| Formula | Method | N–H distance in the product (broken bond) [Å] | Mayer bond order between the formerly bonded N and H atoms in the product | Length of the newly formed Ir–N bond in the product [Å] | Mayer bond order of the new Ir-N bond in the product | Length of the newly formed Ir–H bond in the product [Å] | Mayer bond order of the new Ir-H bond in the product |
|---|---|---|---|---|---|---|---|
| gas-phase oxidative addition Ir(EtCp)(CO) + NH3 → IrH(EtCp)(NH2)(CO) | ωB97X-D3(BJ) | 2.44 | 0.02 | 2.06 | 0.81 | 1.58 | 0.87 |